First-principles data

Crystal, Space group, System, Method, Remark, Result
HfO₂, Pca2₁, "Al(Hf)–Si(Hf) pair, charge 0, spin 1/2, about C1 symmetry, nucleus: O with 1 Al at 1.89 Å and 2 Hf at 2.07 to 2.20 Å, 2.38 Å from the atom with the most spin", r2SCAN on HSE06 geometries, "a lower, rearranged state exists; the electron may be partly the host's own", nuclear quadrupole coupling constant of ¹⁷O -1.45 MHz; Voronoi spin population of the atom 0.191 electrons
"hydroxylated α-Al2O3(0001), with 15.3 bridging OH per nm²", -, "band of the Hf-O stretch of O bonded to two Al and Hf (mixed with the Al-O stretch of O bonded to two Al and Hf; one mode per cell) at the reacting site after the step O-H* + HfI4 → O-HfI3* + HI, 1.4 nm² cell", DFT-PBEsol, such values missed their lab check in r2SCAN+rVV10; the product may have lower forms, band position (harmonic approximation) 752 cm^-1
MoN, Pnma, "Be migration by the vacancy mechanism, on Mo's site, paired with a vacancy of Mo, axes b < c < a", RPBE on r2SCAN geometries, "not checked against measurements; the perfect host can distort, which makes this less sure; a structure wasn't relaxed in its final electronic state; activation energies built on it missed their lab check", "activation energy for migration in the [010] direction 2.92 eV; upper-bound activation energy for migration in three dimensions 3.20 eV; highest saddle-point energy for solute jumps, relative to the most stable solute–vacancy pair 2.92 eV"
diamond-cubic Ge, -, "Al(Ge)–Sb(Ge) pair, at the measured lattice, charge 0, C3v symmetry, local vibrational mode: the 2nd highest of 2, mainly a stretch of Sb-Al", RPBE, -, "harmonic vibrational frequency (64-site supercell, single k-point) 329 cm^-1"
pristine Si₀.₅Ge₀.₅(100) with buckled dimers in a p(2×2) arrangement, -, "O atom (bonded to H and C) of intact adsorbed HCOOH, θ = 0.82 nm⁻²", r2SCAN on r2SCAN+rVV10 geometries, "one random arrangement of the alloy; less sure, as electrons probably drifted into a level that the hole pulls down", q_Bader(O) with the core hole (hole charge included) -0.73 e; core-hole-induced increase in the adsorbate's Bader electron count (overestimates CT) 0.61
substitutional yttrium at the Hf site in the 180° polarization domain wall lying on (010) in Pca2_1 HfO₂, -, "with the tetragonal pattern reversed and the polar layers in register, which is locally Pbca, at -2% biaxial strain across the polar axis, charge -1, defect at (0, 0, 0) of the non-polar parent's cell, one defect per 52 Å² of wall", HSE06 on r2SCAN+rVV10 geometries, "not checked against measurements; uncorrected for its images' field, which can attract the wall", "trapping energy of the defect at the domain wall, positive if attractive 0.036 eV; defect energy offset between the two domains, magnitude 0.001 eV"
reaction MoCp2Cl2* → MoCpCl2* + (Cp)* on Mo(110) precovered with 1.7 (Cp) per nm², -, supercell area of 1.75 nm², harmonic transition-state theory on r2SCAN+rVV10//rev-vdW-DF2, "the same calculation in rev-vdW-DF2 missed its lab check on clean surfaces' barriers; an adsorbed state may be short-lived; the path may rise further; only an estimate, as no saddle converged; may be too fast, as any rise to the separated fragments isn't counted", log10 k_fwd (s⁻¹) at 200 °C 5.4; log10 k_fwd (s⁻¹) at 300 °C 6.6; log10 k_fwd (s⁻¹) at 400 °C 7.4
single interstitial In atom in a-Ta₇₅Si₂₅, -, "geometry-optimized from the largest cavities, site average", PBEsol on r2SCAN geometries, the same calculation in r2SCAN missed its lab check; a learned potential made the glass; some hops don't start from their lowest state; single hops understate the barrier to diffusion, lowest single-hop migration barrier 1.18 eV; E_sol at the TS of the minimum-barrier hop (vs. bulk In) 3.63 eV